Compound; Symmetry; Method; Result
BaHSCl; P63mc; MS0; average volume per atom 27.1 Å3/atom
rock-salt niobium carbide; Fm-3m; r2SCAN; "electronic DOS in a window of about ±0.2 eV centered on the Fermi energy 0.351 states/eV per atom; mean Fermi speed 8.437 10⁵ m/s; direction-averaged Drude plasma frequency 7.658 eV; direction-averaged ρλ 7.175 10⁻¹⁶ Ω m²"